formula, space group, method, remark, net magnetization [Bohr magnetons per atom]
KBaBiCl6, P-31c, r2SCAN+rVV10, -, 0.00
Ti2AgAl, P4/mmm, r²SCAN, the magnetic order is undecided, 0.51
MgMn6Ga2Sn4, Amm2, r²SCAN, -, 0.00
Bi2PdO4, P4/ncc, r2SCAN+rVV10, -, 0.00
AuTiF5, C2, r²SCAN, -, 0.00
Ba3Er4O9, R3, PBEsol, 4f moments left out, 0.00
RbAlMo2O8, C2/m, PBEsol, -, 0.00
BaZnPF, P4/nmm, r²SCAN, -, 0.00